{"compound": "IrPd2Pt3", "space_group": "C2/m", "system": "193Ir Mössbauer spectrum", "method": "DFT-r2SCAN", "chemical isomer shift of Ir relative to iridium metal [mm/s]": -0.32}